DFT results

* TiCl4-adsorbed hydroxylated bixbyite Y2O3 (111) surface, 3.1 bridging OH groups/nm², coverage 0.52 per nm², reacted: split into TiCl3 (on O and Y) and Cl (on Y), 1 Ti-Cl bond opened: r²SCAN+rVV10 (remark: not checked against measurements; other products may be lower) reaction energy for chemisorption from the gas, with reaction at the surface (negative = exothermic) -5.02 eV
* MoO2Cl2 adsorbed on a bare AlN(10-10) slab, coverage 1.08 per nm², reacted: split into MoO2Cl (on Al and N) and Cl (on Al), 1 Mo-Cl bond opened: RPBE-D3//r²SCAN+rVV10 (remark: not checked against measurements; other products may be lower) reaction energy for chemisorption from the gas, with reaction at the surface (negative = exothermic) -4.45 eV
* CF2 on NH-terminated TiN(111), with 1 ML NH in the next-layer N sites, coverage 1.08 per nm², reacted: CHF2 (with H from the surface, on N): vdW-DF2 (remark: not checked against measurements; an idealized termination; other products may be lower) reaction energy for chemisorption from the gas, with reaction at the surface (negative = exothermic) -2.85 eV
* SnCl4 on clean W(110), coverage 0.88 per nm², reacted: split into Sn (on W) and 4 × Cl (on W), 4 Sn-Cl bonds opened: r²SCAN+rVV10 (remark: this method missed its lab check) reaction energy for chemisorption from the gas, with reaction at the surface (negative = exothermic) -8.15 eV
* XeF2 adsorbed on bare InP(110), coverage 0.68 per nm², reacted: split into Xe (unbound), F (on P) and F (on In), 2 Xe-F bonds opened: ωB97M-V//r²SCAN+rVV10 (remark: the same calculation in r2SCAN+rVV10 missed its lab check; other products may be lower) reaction energy for chemisorption from the gas, with reaction at the surface (negative = exothermic) -5.50 eV
* MoCl5 on clean monoclinic ZrO2(-111), coverage 0.75 per nm², reacted: split into MoCl4 (on O and Zr) and Cl (on Zr), 1 Mo-Cl bond opened: rev-vdW-DF2//r²SCAN+rVV10 (remark: not checked against measurements; other products may be lower) reaction energy for chemisorption from the gas, with reaction at the surface (negative = exothermic) -3.20 eV
* XeF2 adsorbate on non-crystalline HfO2 with an areal density of 6.7 OH groups per nm², coverage 0.84 per nm², reacted: split into Xe (unbound) and 2 × F (on Hf), 2 Xe-F bonds opened: RPBE-D3//r²SCAN+rVV10 (remark: not checked against measurements; one small patch, and a learned potential made the glass; other products may be lower) reaction energy for chemisorption from the gas, with reaction at the surface (negative = exothermic) -2.32 eV
* BCl3 on clean Rh(111), coverage 1.01 per nm², reacted: split into BCl2 (on Rh) and Cl (on Rh), 1 B-Cl bond opened: vdW-DF2 (remark: the same calculation in r2SCAN+rVV10 missed its lab check; other products may be lower) reaction energy for chemisorption from the gas, with reaction at the surface (negative = exothermic) -1.21 eV
* benzaldehyde adsorbed on Si0.5Ge0.5(100)-(2×1), with one H on each dimer atom, coverage 0.82 per nm², reacted: C7H7O (with H from the surface, on Si): rev-vdW-DF2//r²SCAN+rVV10 (remark: not checked against measurements; one random arrangement of the alloy; other products may be lower) reaction energy for chemisorption from the gas, with reaction at the surface (negative = exothermic) -1.61 eV
* HBr adsorbate on non-crystalline InGaZnO4 with an areal density of 6.9 OH groups per nm², coverage 0.86 per nm², reacted: split into Br (on Ga) and H (on O), 1 Br-H bond opened: RPBE-D3//r²SCAN+rVV10 (remark: not checked against measurements; one small patch, and a learned potential made the glass; the surface is metastable, as it has a lower form; other products may be lower) reaction energy for chemisorption from the gas, with reaction at the surface (negative = exothermic) -2.09 eV
* CO2 adsorbed on Si(111), with one CH3 on each top Si atom, coverage 0.87 per nm², reacted: C2H3O2 (with CH3 from the surface, on Si): HSE06-D3//r²SCAN+rVV10 (remark: not checked against measurements; other products may be lower) reaction energy for chemisorption from the gas, with reaction at the surface (negative = exothermic) -0.56 eV
* SiH3(NiPr2) on clean Mo(110), coverage 0.89 per nm², reacted: split into SiC6H16N (on Mo) and H (on Mo), 1 Si-H bond opened: r²SCAN+rVV10 (remark: this method missed its lab check; other products may be lower) reaction energy for chemisorption from the gas, with reaction at the surface (negative = exothermic) -3.79 eV
* adsorption structure of NF3 on unterminated cubic TaN(100), distorted, coverage 0.65 per nm², reacted: split into N (on Ta) and 3 × F (on Ta), 3 F-N bonds opened: rev-vdW-DF2 (remark: the same calculation in r2SCAN+rVV10 missed its lab check; the thin slab distorts; the surface is metastable, as it has a lower form) reaction energy for chemisorption from the gas, with reaction at the surface (negative = exothermic) -13.06 eV
* trisilylamine adsorbed on dried amorphous SiO2, with strained, exposed Si and 1.4 free OH per nm², coverage 0.69 per nm², reacted: split into Si2NH6 (on Si) and SiH3 (on O), 1 Si-N bond opened: rev-vdW-DF2//r²SCAN+rVV10 (remark: the same calculation in r2SCAN+rVV10 missed its lab check; one small patch, and a learned potential made the glass; the surface is metastable, as it has a lower form; other products may be lower) reaction energy for chemisorption from the gas, with reaction at the surface (negative = exothermic) -2.23 eV
* CF on p(2×2)-O/Ru(0001), 0.25 ML O in hcp hollows, coverage 0.99 per nm², reacted: split into CO (with O from the surface, on Ru) and F (on Ru), 1 C-F bond opened: r²SCAN+rVV10 (remark: not checked against measurements; other products may be lower) reaction energy for chemisorption from the gas, with reaction at the surface (negative = exothermic) -5.63 eV
* GaEt3 adsorbed on bare β-Ga2O3(010), coverage 0.73 per nm², reacted: split into GaC4H10 (on O) and C2H5 (on Ga), 1 Ga-C bond opened: RPBE-D3//r²SCAN+rVV10 (remark: not checked against measurements; the surface is metastable, as it has a lower form; other products may be lower) reaction energy for chemisorption from the gas, with reaction at the surface (negative = exothermic) -3.07 eV
* F2 on clean Ti(0001), coverage 0.84 per nm², reacted: split into 2 × F (on Ti), 1 F-F bond opened: r²SCAN+rVV10 (remark: this method missed its lab check; the slab's magnetism is unchecked; the slab's magnetism is probably much exaggerated) reaction energy for chemisorption from the gas, with reaction at the surface (negative = exothermic) -11.49 eV
* (3-dimethylaminopropyl)dimethylindium adsorbed on bare Cu(111), coverage 1.14 per nm², reacted: split into InC6H15N (on Cu) and CH3 (on Cu), 1 In-C and 1 In-N bonds opened: r²SCAN+rVV10 (remark: this method missed its lab check; other products may be lower) reaction energy for chemisorption from the gas, with reaction at the surface (negative = exothermic) -1.94 eV
* InCl3/Ge(100) adsorption system, bare p(2×2) substrate with buckled dimers, coverage 0.78 per nm², reacted: split into In (unbound) and 3 × Cl (on Ge), 3 In-Cl bonds opened: rev-vdW-DF2//r²SCAN+rVV10 (remark: the same calculation in r2SCAN+rVV10 missed its lab check; counts from the monomer, though the vapour can be largely dimers; other products may be lower) reaction energy for chemisorption from the gas, with reaction at the surface (negative = exothermic) -2.91 eV
* AlCl3 adsorbed on bare β-Si3N4(0001), coverage 0.67 per nm², reacted: split into Al (on N) and 3 × Cl (on Si), 3 Al-Cl bonds opened: HSE06-D3//r²SCAN+rVV10 (remark: not checked against measurements; counts from the monomer, though the vapour can be largely dimers; the surface is metastable, as it has a lower form; other products may be lower) reaction energy for chemisorption from the gas, with reaction at the surface (negative = exothermic) -6.29 eV
* MeSO3H adsorbed on hydroxylated α-Al2O3(0001), with 15.3 bridging OH per nm², coverage 0.73 per nm², reacted: split into CH3SO3 (unbound) and H (on O), 1 O-H bond opened: RPBE-D3//r²SCAN+rVV10 (remark: not checked against measurements; other products may be lower) reaction energy for chemisorption from the gas, with reaction at the surface (negative = exothermic) -1.43 eV
* AlCl3 on hydroxyl-covered wurtzite ZnO(0001), bridging OH density 5.6 nm⁻², coverage 0.92 per nm², reacted: split into AlCl2 (on O and Zn) and Cl (on Zn), 1 Al-Cl bond opened: ωB97M-V//r²SCAN+rVV10 (remark: not checked against measurements; the slab has an unscreened polarization field; counts from the monomer, though the vapour can be largely dimers; other products may be lower) reaction energy for chemisorption from the gas, with reaction at the surface (negative = exothermic) -4.98 eV
* CF2 on 4H-SiC(0001) terminated by one H atom per surface Si atom, coverage 1.02 per nm², reacted: CHF2 (with H from the surface, on Si): r²SCAN+rVV10 (remark: not checked against measurements; other products may be lower) reaction energy for chemisorption from the gas, with reaction at the surface (negative = exothermic) -2.51 eV
* adsorbed Ni(CO)4 on clean Pnma NiSi(010), with b the shortest cell edge, coverage 0.89 per nm², reacted: split into NiC3O3 (on Ni and Si) and CO (on Ni), 1 Ni-C bond opened: r²SCAN+rVV10 (remark: not checked against measurements; the thin slab distorts; the surface is metastable, as it has a lower form; other products may be lower) reaction energy for chemisorption from the gas, with reaction at the surface (negative = exothermic) -2.58 eV